Simulation summary

## Li2HgBr4 in I-4
r2SCAN+SOC results
energy relative to the I-42m order: 0.213 meV/atom

## intermetallic Mn2Al in I4/mmm, +1% equibiaxial strain in (110)
MACE-MPA-0 (machine-learned potential) results
volume: 12 Å³/atom